Calculated properties

We ran r²SCAN+rVV10 on HgTl2Se4 [Pmn2_1] and found that its ΔHf is -0.24 eV/atom.
We ran r2SCAN on In2MnBaO5 [I4/mcm] and found that its ΔHf is -1.90 eV/atom.
We ran r²SCAN+rVV10 on Al2TlAsO6 [P-3] and found that its ΔHf is -2.27 eV/atom.
When ThKF5 [P2_12_12_1] is calculated with r2SCAN, the ΔHf is -4.03 eV/atom.